* CuAl2 (I4/mcm), free-standing 0.8 nm thick (100) film, 8 atomic layers, both faces Al-terminated and cut 1.09 Å above the next Al layer, with 3.5 O atoms/nm² adsorbed in an ordered layer on the top face, 300 K, current along [001]: DFT-r2SCAN (remark: not checked against measurements; partly reconstructed from the ideal cut) ballistic conductance per unit width at E − E<sub>F</sub> = -0.2 eV 5.33 G₀/nm, ballistic conductance per unit width at E − E<sub>F</sub> = -0.1 eV 4.67 G₀/nm, ballistic conductance per unit width at E − E<sub>F</sub> = +0.1 eV 5.20 G₀/nm, ballistic conductance per unit width at E − E<sub>F</sub> = +0.2 eV 5.03 G₀/nm
* zinc-blende ZnSe (F-43m), Sr on Zn's site: DFT-HSE06 minimum Sr–Se interatomic distance in charge state +1 2.84 Å, Sr dopant offset from the lattice site at q = +1 0.91 Å, minimum Sr–Se interatomic distance in charge state 0 2.79 Å, Sr dopant offset from the lattice site at q = 0 0.12 Å
* O vacancy plus F close to the interface between amorphous Al<sub>2</sub>O<sub>3</sub> and a WSe<sub>2</sub> monolayer, depth in a-Al<sub>2</sub>O<sub>3</sub> = 1.7 Å, relative to interface 1: HSE06+D3(BJ) (remark: one site in one model; includes a wider rearrangement of the stack; not checked against measurements) binding energy relative to a free F atom, positive if bound, Fermi level at the conduction-band bottom of 1L WSe<sub>2</sub> 5.26 eV
* indium gallium zinc oxide (ZnInGaO<sub>4</sub>) (R3m, no. 160), Ce<sub>Zn</sub>, ordered cell, q = +2, no phonon-electron scattering, n<sub>def</sub> = 1e20 cm⁻³, isotropic average: PBEsol (partly with r2SCAN force constants) + T-matrix and Boltzmann transport (remark: the same calculation in r2SCAN missed its lab check on dopants that give free carriers; the defect's scattering is probably a little low; the real, disordered material conducts heat much less well) lattice thermal conductivity κ<sub>L</sub> at 200 K 19.9 W/(m·K), lattice thermal conductivity κ<sub>L</sub> at 400 K 10.4 W/(m·K), lattice thermal conductivity κ<sub>L</sub> at 600 K 7.31 W/(m·K)
* amorphous ternary oxide containing indium and gallium in a mole ratio of 1 to 2, O atom (bonded to 2 In and 1 Ga; 3.87 Å from the defect) at an O vacancy (charge 0; the missing O was bonded to 3 Ga; nearest metals Ga at 1.6 Å, Ga at 2.0 Å, Ga at 2.1 Å, In at 3.3 Å and Ga at 3.4 Å): DFT-r2SCAN (remark: such values missed their lab check; a learned potential made the glass; includes a lasting rearrangement of the glass; the sign means little, as η is near 1) ¹⁷O QCC (C_Q) 4.01 MHz, quadrupole asymmetry parameter η 0.93
* aqueous cleavage of the Si-O bond of Si(OH)<sub>2</sub>-O in the ring Si(OH)<sub>2</sub>O(SiH<sub>2</sub>O) (a cluster model of strained SiO<sub>2</sub>) by HF with HCl, 3 additional explicit water molecules, 1 M preassociated etchant, associative pathway: ωB97M-V/SMD//B3LYP-D4 (remark: this method missed its lab check; no saddle was found, so a constrained structure stands in for it; in ωB97M-V/SMD it lies below a neighboring minimum, so is no barrier from that side) Gibbs free energy of TS2 (Si–O bond cleavage with H transfer) relative to the separated reactants at 25 °C -24.7 kJ/mol
* quartz-type germanium dioxide, N<sub>O</sub>-N<sub>O</sub> complex, charge -1, spin 1/2, about C1 symmetry, nucleus: Ge with 3 O at 1.74 to 1.76 Å and 1 N at 1.81 Å, 1.81 Å from the atom with the most spin: DD-PBE0 on HSE06 geometries (remark: this charge is never the stable one; the isotropic part lacks core polarization) isotropic component of the germanium-73 hyperfine tensor 23.0 MHz, ⁷³Ge dipolar hyperfine constant T (A∥ = a<sub>iso</sub> + 2T) -0.59 MHz
* O<sub>3</sub> on hydroxylated α-Al<sub>2</sub>O<sub>3</sub>(1-102) (4.1 terminal OH, 4.1 bridging OH per nm²), molecular adsorption, coverage 0.82 nm⁻²: rev-vdW-DF2//r2SCAN+rVV10 (remark: not checked against measurements) adsorption energy E<sub>ads</sub> (negative = exothermic) -0.90 eV
* cubic yttrium oxide (Ia-3, no. 206), Ge<sub>Y</sub>-Zr<sub>Y</sub> complex, charge -2, on the Y site with 6 O at 2.25 to 2.33 Å and the Y site with 6 O at 2.28 Å, atom: O with 1 Zr at 1.97 Å and 2 Y at 2.21 to 2.32 Å, 2.0 Å from the defect: PBEsol ΔSCF on r2SCAN geometries (remark: such values missed their lab check) O 1s XPS chemical shift relative to the defect-free host -0.87 eV
* rhombohedral LaAlO3 (R-3c), Mg on Al's site next to a vacancy of Al, in its lowest form at each charge: DFT-r2SCAN (remark: rough, as the host's stress is far from linear; the pair may not be bound; not checked against measurements) rate of change with pressure of E<sub>T</sub> − E<sub>V</sub> for the (-2/-4) level 15 meV/GPa, pressure coefficient of E<sub>C</sub> − ε(-2/-4) -21 meV/GPa
* divanadium nitride (V<sub>2</sub>N) (P-31m, no. 162), Sn<sub>N</sub>, lowest-energy inequivalent site: DFT-r2SCAN Bader charge on Sn -1.06 e, Sn site moment, m(Sn) 0 μ_B, relaxation volume ΔV<sub>rel</sub> 19.1 Å^3, minimum Sn-V distance 2.36 Å
* non-crystalline Ga<sub>2</sub>O<sub>3</sub>, O atom (of a hydroxyl; neighbours Ga at 1.99 Å (which has 5 O), Ga at 2.04 Å (5 O), Ga at 2.04 Å (5 O); H at 1.011 Å; 1.01 Å from the defect) at interstitial H (charge -1; as a hydroxyl; nearest metals Ga at 2.4 Å, Ga at 2.5 Å, Ga at 2.6 Å, Ga at 2.6 Å and Ga at 2.9 Å): HSE06 on r2SCAN geometries (remark: such values missed their lab check; a learned potential made the glass; metals trap two of the electrons; includes a lasting rearrangement of the glass) ¹⁷O QCC (C_Q) -3.87 MHz, quadrupole asymmetry parameter η 0.63
* CuAu-ordered AlGaAs<sub>2</sub> (P-4m2, no. 115), K<sub>Ga</sub>, ordered alloy: DD-RSH-CAM (remark: a charge may not be stable) (0/−1) defect level above the top of the valence band 0.86 eV, (0/−1) defect level below the bottom of the conduction band 1.15 eV, (−1/−2) defect level above the top of the valence band 1.01 eV, (−1/−2) defect level below the bottom of the conduction band 1.00 eV
* adsorbate-free Al(111), Cl atom (in Cl3Ti; bonded to Ti) of the adsorbed product of the step TiCl4 → TiCl3* + Cl*, at a coverage of 0.91/nm²: r2SCAN ΔSCF on r2SCAN+rVV10 geometries (remark: its lab check passed, but had no case like this; the product may have lower forms) Cl 2p3/2 core-level binding energy (CLBE, Fermi-level reference, aligned to one measured peak) 198.35 eV
* product complex of the vapor-phase ligand redistribution TiF<sub>4</sub> + SiCl(CH<sub>3</sub>)<sub>3</sub> → TiClF<sub>3</sub> + SiF(CH<sub>3</sub>)<sub>3</sub>, in the singlet electronic state: ωB97X-D3(BJ) Ti-F internuclear distance for the bond broken in going from reactants to products 2.29 Å, titanium-fluorine bond order from Mayer analysis for the bond that the reaction breaks 0.20, Si-Cl internuclear distance for the bond broken in going from reactants to products 3.71 Å, silicon-chlorine bond order from Mayer analysis for the bond that the reaction breaks 0.00, Ti–Cl separation for the bond created by the reaction 2.21 Å, Ti-Cl MBO (bond formed on reaction) 1.03
* H-covered InN(0001), reaction Al(CH3)3(g) + H* → Al(CH3)2* + CH4(g) (exchange with a surface group; the molecule's C atom bonds to the surface group's H atom, and the rest of the molecule stays on the surface) at a surface In atom, H on three top atoms in four, 1.30 nm² cell: r2SCAN+rVV10 (remark: not checked against measurements; a carrier lies partly on the slab's underside; the product isn't quite the equation's) reaction energy ΔE, separated reactants → adsorbed products (before desorption) -1.78 eV